Calculated properties

a regular As-As bond near the interface of Al2O3 on As-terminated In0.5Ga0.5As(001), 1.2 Å into the In0.5Ga0.5As from interface 1, the upper As-terminated (001) face of In0.5Ga0.5As against Al2O3, total charge 0, reaction: among the atoms of As-As + HCl, a step that breaks As-As and As-H and forms As-As and As-H by r²SCAN (remark: one path at one site in one model; not checked against measurements) => reaction energy (final less initial state) -0.77 eV
threefold-coordinated Ga atom with one dangling bond and three N neighbours, near the interface between SiO2 and the polar faces of Al0.25Ga0.75N, 0.6 Å into the Al0.25Ga0.75N from interface 1, the metal face, (0001), of Al0.25Ga0.75N against SiO2, total charge 0, reaction: among the atoms of Ga-H + H2O, a step that breaks Ga-H, Ga-O and O-H and forms Al-O, Ga-O and H-H by r2SCAN+rVV10 (remark: one path at one site in one model; may include a change elsewhere in the stack; not checked against measurements) => reaction energy (final less initial state) 0.93 eV
three-coordinated Si defect (2 × Si, 1 × O neighbors) near the interface of Si(001) with HfSiO4, 0.6 Å into the Si from interface 2, the lower (001) face of Si against HfSiO4, total charge 0, reaction: Si-H + HF → Si-F + H2 by r2SCAN+rVV10 (remark: one path at one site in one model; an end point may not be fully relaxed; not checked against measurements) => reaction energy (final less initial state) -0.78 eV
an As dangling bond (backed by three Ga) near the interface of HfO2 on GaAs(110), 1.2 Å into the GaAs from interface 2, the lower (110) face of GaAs against HfO2, total charge 0, reaction: As• + H2O → As-OH + H by RPBE (remark: one path at one site in one model; the released atom ends up bonded, not free; an end point may not be fully relaxed; the end is hardly a minimum; the path dips below its start; not checked against measurements) => reaction energy (final less initial state) 1.86 eV
O dangling bond with a single Hf back neighbor near the interface of an amorphous HfO2 film on monolayer MoS2, 1.4 Å into the amorphous HfO2 from interface 1, total charge 0, reaction: O-H + H′2 → O-H′ + HH′ by HSE06+D3(BJ) (remark: one path at one site in one model; not checked against measurements) => reaction energy (final less initial state) 0.00 eV
regular silicon-silicon bond near the interface of SiO2 with (001) silicon (structural model 2), 1.9 Å into the Si from interface 1, total charge 0, reaction: Si-Si + NH3 → Si-NH2 + H-Si by RPBE (remark: one path at one site in one model; an end point may not be fully relaxed; the path dips below its start; not checked against measurements) => reaction energy (final less initial state) 0.13 eV
intact Si–N bond near the interface between Si3N4 and Si(001), 1.8 Å into the amorphous Si3N4 from interface 1, total charge 0, reaction: among the atoms of Si-N + H2, a step that breaks H-H and forms Si-H, Si-H and N-H by r2SCAN+rVV10 (remark: one path at one site in one model; not checked against measurements) => reaction energy (final less initial state) 1.12 eV
a regular Si-O bond near the interface of orthorhombic Hf0.5Zr0.5O2(100) on amorphous SiO2, 0.1 Å into the amorphous SiO2 from interface 2, total charge 0, reaction: among the atoms of Si-O + H2, a step that breaks Si-O and H-H and forms Zr-O, Si-H and O-H by r2SCAN+rVV10 (remark: one path at one site in one model; not checked against measurements) => reaction energy (final less initial state) 1.87 eV
SiO2 on biaxially strained Si0.5Ge0.5(001) (in-plane lattice constant of Si), Si dangling bond (backed by two Si and one Ge, a centre of the Pb family) near the interface, 0.9 Å into the Si0.5Ge0.5 from interface 1, total charge 0, reaction: Si• + HF → Si-F + H by HSE (remark: one path at one site in one model; the released atom ends up bonded, not free; an end point may not be fully relaxed; the path dips below its end; not checked against measurements) => reaction energy (final less initial state) 0.03 eV
normal Hf-O bond in the near-interface region of HfO2 on Si(001), 1.7 Å into the amorphous HfO2 from interface 1, the upper (001) face of Si against HfO2, total charge 0, reaction: among the atoms of Hf-O + H2O, a step that breaks Si-O, Hf-O and O-H and forms Si-O, Si-O and O-H by r²SCAN (remark: one path at one site in one model; not checked against measurements) => reaction energy (final less initial state) 1.44 eV
regular Ga–O bond, near-interface, Al2O3 on GaN(0001), 0.1 Å into the amorphous Al2O3 from interface 1, the Ga face, (0001), of GaN against Al2O3, total charge 0, reaction: among the atoms of Ga-O + HF, a step that breaks Ga-O, Al-F, O-H and Al-F and forms Ga-F, O-H, O-Al and O-Al by HISS (remark: one path at one site in one model; not checked against measurements) => reaction energy (final less initial state) 1.28 eV